formula; space group; functional; average volume per atom [Å^3/atom]
KOsCl6; F-43m; r2SCAN+rVV10; 28